Q: What does optB86b-vdW on r2SCAN geometries give for Mn in solid solution in MoP [P-6m2] (Δμi ≤ 0 and vacancy E_f ≥ 0 as the only bounds on the rich limits, no limits from other compounds) (remark: the same calculation in r2SCAN missed its lab check; this route is in doubt)?
A: The equilibrium activation energy of diffusion by P vacancies, from its most stable site (Mo-rich) is 4.52 eV and the equilibrium activation energy of diffusion by P vacancies, from its most stable site (P-rich) is 8.63 eV.